DFT results

[HSE06] TaTi5C3N3 (P4mm): theoretical band-gap energy = 0.00 eV
[BEEF-vdW] AsS2Y3 (P-3m1), at the lattice parameters of Sc3AsS2: D(E) averaged from about 0.2 eV below to about 0.2 eV above EF = 0.323 states/eV per atom
[HSE06] Ni7Rh (Fm-3m): theoretical band-gap energy = 0.00 eV
[MACE-MPA-0 (machine-learned potential)] MoN3NbZr (P3m1): lowest ω_opt(Γ) (< 0 if imaginary) = 69.18 cm-1
[GGA-PBEsol] NRuW2 (P-6m2): elastic constant C13 = 232.4 GPa, elastic constant C33 = 697.1 GPa, elastic constant C44 = 183.5 GPa, direction-averaged Drude plasma frequency = 4.955 eV, Drude plasma frequency for light polarized in the basal plane = 5.142 eV, ħω_p,c = 4.557 eV
[HSE12s] GaMg2 (P4/nmm): D(E) averaged from about 0.2 eV below to about 0.2 eV above EF = 0.322 states/eV per atom
[rVV10] InS3Y (Cm): maximum zone-centre vibrational frequency of the computational cell = 349.5 cm-1
[r²SCAN+rVV10] CdClIO2PbSr (Cm): average electron effective mass = 0.76 m_e
[GGA-PBEsol] NbRu2Ta2W (Cmmm): bulk modulus B = 267 GPa
[HSE06] Hf3Au (Pm-3n): enthalpy of formation = -0.24 eV per atom
[r²SCAN] gadolinium orthogallate (R-3c), at the lattice parameters of GdAlO3: lowest ω_opt(Γ) (< 0 if imaginary) = -51.73 cm-1
[GGA-PBEsol] TiAu4 (I4/m), +1.5% uniaxial strain along [100], other dimensions held: theoretical band-gap energy = 0.00 eV